beta-La, neutral O in an interstitial position, 36-atom supercell, referenced to the pure elements by MACE-MPA-0 (machine-learned potential) => formation energy E_f -5.9 eV
TaC [F-43m], (110) surface, 11.8 Å film by LDA => work function 4.4 eV [measured: TaC (Fm-3m): work function 3.93 eV (298 K)]
VNbN2(11-20) surface [P-6m2], d_slab = 4.3 Å by PBEsol => mean nearest-neighbor separation 1.988 Å, film thickness (nucleus to nucleus) 2.811 Å, minimum distance between any two atoms 1.909 Å
ordered TiGe0.5Si1.5 [C2], neutral vacant Si site (next to 5 Si and 5 Ti), 36-atom supercell, referenced to the pure elements by PET-OMAD-S (machine-learned potential) => formation energy E_f 2.4 eV